Simulation summary

Ba3MgTa2O9 (space group P-3m1), at 9 GPa; HISS; average electron effective mass: 0.63 m0
CsRbCdFeH6 (space group P3m1); optB88-vdW; average electron effective mass: 1.53 m0
Na4HgP2 (space group R-3m, no. 166), ε_[0001] = -1.5%, uniaxial; r²SCAN; average electron effective mass: 0.89 m0
bismuth oxide (Bi2O3) (space group P-42_1c, no. 114), +1% (001) biaxial strain, out-of-plane dimension fixed; r²SCAN; average electron effective mass: 0.36 m0